DFT results

Crystal & Theory & Remark & Transition-state Ta–N bond length for the bond being broken [Å] & net Bader charge on the adsorbate in the activated complex [e] & Zero-point energy contribution to the forward activation barrier [eV] \\
\hline
Ta(NH)Cl$_3$* dissociation into TaCl$_3$* + NH* on the nitrogen-terminated (10$\bar{1}$1) surface of ε-TaN & rev-vdW-DF2 & the saddle has no imaginary mode on a rigid slab; the barrier may be too low, as DFT didn't follow the whole path & 3.17 & -0.99 & -0.04 \\